Simulation summary

Formula  Case  Method  Remark  Result
In-Ga-O in the amorphous phase (In:Ga at. ratio 1:5)  O atom (bonded to 3 Ga at 1.84 to 1.89 Å) (the 2nd highest in coupling of 3 such), defect-free quenched configuration #6  r2SCAN  such values missed their lab check; a learned potential made the glass  quadrupole coupling C_Q of ¹⁷O 5.29 MHz; field-gradient asymmetry η 0.24
amorphous InGaZnO_x (In/Ga/Zn molar ratio 3/2/1)  O atom (bonded to 1 In, 1 Ga and 2 Zn; 3.32 Å from the defect) at an O vacancy holding two H (charge +2; as one H on metal and a hydroxyl; the missing O was bonded to 2 In, 1 Ga and 1 Zn; nearest metals Zn at 1.8 Å, Ga at 1.9 Å, In at 2.8 Å, In at 2.8 Å and In at 3.2 Å)  r2SCAN  such values missed their lab check; a learned potential made the glass; the sign means little, as η is near 1  quadrupole coupling C_Q of ¹⁷O -1.96 MHz; field-gradient asymmetry η 0.99
amorphous InGaZnO_x (In/Ga/Zn molar ratio 1/4/1)  O atom (neighbours Ga at 1.79 Å (which has 3 O), Zn at 1.92 Å (4 O), In at 2.22 Å (6 O); 2.28 Å from the defect) at an O vacancy holding one H (charge +1; as H on metal; the missing O was bonded to 1 In, 1 Ga and 1 Zn; nearest metals Ga at 1.9 Å, In at 2.1 Å, Zn at 2.2 Å, Ga at 3.5 Å and Zn at 3.6 Å)  r2SCAN  such values missed their lab check; a learned potential made the glass  quadrupole coupling C_Q of ¹⁷O 5.44 MHz; field-gradient asymmetry η 0.50
amorphous InGaZnO_x (In/Ga/Zn molar ratio 1/3/2)  O atom (bonded to 1 In and 2 Ga; 3.79 Å from the defect) at an O vacancy (charge +2; the missing O was bonded to 2 Ga and 1 Zn; nearest metals Ga at 1.9 Å, Zn at 2.6 Å, Ga at 2.6 Å, Ga at 3.3 Å and Zn at 3.4 Å)  LAK on r²SCAN geometries  such values missed their lab check; a learned potential made the glass  quadrupole coupling C_Q of ¹⁷O 4.18 MHz
amorphous InGaZnO_x (In/Ga/Zn molar ratio 5/1/6)  O atom (bonded to 1 In and 3 Zn at 1.94 to 2.13 Å), defect-free quenched configuration #7  HSE06 on r²SCAN geometries  such values missed their lab check; a learned potential made the glass  quadrupole coupling C_Q of ¹⁷O -1.27 MHz
Ga-Zn-O in the amorphous phase (Ga:Zn at. ratio 1:1)  O atom (bonded to 3 Ga; 3.25 Å from the defect) at interstitial H (charge -1; as a hydroxyl; nearest metals Zn at 2.4 Å, Zn at 2.5 Å, Ga at 2.6 Å, Ga at 2.8 Å and Zn at 3.0 Å)  LAK on r²SCAN geometries  such values missed their lab check; a learned potential made the glass; metals trap two of the electrons; includes a lasting rearrangement of the glass  quadrupole coupling C_Q of ¹⁷O 5.79 MHz
amorphous InGaZnO_x (In/Ga/Zn molar ratio 1/3/6)  O atom (bonded to 1 In and 3 Zn at 1.94 to 2.12 Å), defect-free quenched configuration #5  r2SCAN  such values missed their lab check; a learned potential made the glass  quadrupole coupling C_Q of ¹⁷O -1.81 MHz; field-gradient asymmetry η 0.23
a-InGaZnO4 model prepared by cooling at 3 K/ps  O atom (bonded to 2 In and 1 Ga; to 3 In and 1 Ga without the defect; 1.65 Å from the defect) at interstitial H (charge -1; as a hydroxyl; nearest metals Ga at 2.4 Å, Zn at 2.4 Å, In at 2.5 Å, In at 2.8 Å and Ga at 3.3 Å)  LAK on r²SCAN geometries  such values missed their lab check; a learned potential made the glass; it may ionize in a larger cell; metals trap two of the electrons, and in HSE06 such forms are almost never as stable as charge +1; includes a lasting rearrangement of the glass  quadrupole coupling C_Q of ¹⁷O 4.34 MHz
In-Zn-O in the amorphous phase (In:Zn at. ratio 5:1)  O atom (bonded to 3 In and 1 Zn; 3.15 Å from the defect) at interstitial H (charge -1; as H on metal; nearest metals In at 1.9 Å, In at 2.0 Å, Zn at 2.7 Å, In at 3.2 Å and In at 3.4 Å)  r2SCAN  such values missed their lab check; a learned potential made the glass; usually not the lowest form at this charge; the sign means little, as η is near 1  quadrupole coupling C_Q of ¹⁷O -1.75 MHz; field-gradient asymmetry η 0.94
amorphous In-Ga-Zn oxide (In:Ga:Zn = 4:2:3)  O atom (bonded to 1 In, 1 Ga and 1 Zn; 2.76 Å from the defect) at an O vacancy holding two H (charge 0; as two H on metals; the missing O was bonded to 1 In, 1 Ga and 2 Zn; nearest metals Ga at 1.6 Å, Zn at 1.9 Å, In at 2.5 Å, Zn at 2.7 Å and Zn at 3.4 Å)  LAK on r²SCAN geometries  such values missed their lab check; a learned potential made the glass  quadrupole coupling C_Q of ¹⁷O 5.69 MHz
glassy In2O3  O atom (bonded to 4 In at 2.10 to 2.41 Å), defect-free quenched configuration #6  HSE06 on r²SCAN geometries  such values missed their lab check; a learned potential made the glass  quadrupole coupling C_Q of ¹⁷O 2.55 MHz
In-Ga-O in the amorphous phase (In:Ga at. ratio 1:1)  O atom (bonded to 2 In and 2 Ga; to 1 In and 2 Ga without the defect; 2.59 Å from the defect) at interstitial H (charge -1; as H on metal; nearest metals Ga at 1.6 Å, In at 2.0 Å, Ga at 2.7 Å, In at 2.7 Å and Ga at 3.3 Å)  LAK on r²SCAN geometries  such values missed their lab check; a learned potential made the glass; usually not the lowest form at this charge  quadrupole coupling C_Q of ¹⁷O -1.93 MHz